{"formula": "Bi2NiMnO6", "sg": "C2/c", "xc": "hybrid DFT (HSE06)", "calculated least direct gap [eV]": 2.28, "calculated band gap with spin-orbit coupling [eV]": 2.12}
{"formula": "trigonal CsNaNpCl6", "sg": "P-31c, trigonal", "xc": "r²SCAN+rVV10", "formation energy [eV/atom]": -2.25}
{"formula": "orthorhombic KCdPdF6", "sg": "Imma, orthorhombic", "xc": "DFT (r2SCAN)", "magnetic moment [μB/atom]": 0.00}
{"formula": "tetragonal BaAg3Ge", "sg": "I4mm, tetragonal", "xc": "DFT (r2SCAN)", "width of hyperbolic range [eV]": 0.00, "mean interband ε2 from 800 to 2500 nm": 25}
{"formula": "LaCo6Ge4", "sg": "P-6m2", "xc": "DFT (r2SCAN)", "states at the Fermi level [per eV per atom]": 0.46}
{"formula": "tetragonal GdBi2O4I", "sg": "P4/mmm, tetragonal", "xc": "DFT (r2SCAN)", "distance to the next valence band of its spin [eV]": 0.00}
{"formula": "rhombohedral Na3Tl3MnCl8", "sg": "R-3m, rhombohedral", "xc": "hybrid DFT (HSE06)", "calculated band gap [eV]": 3.80}
{"formula": "rhombohedral Pt4Cu", "sg": "R-3m, rhombohedral", "xc": "DFT (r2SCAN)", "formation energy [eV/atom]": -0.07}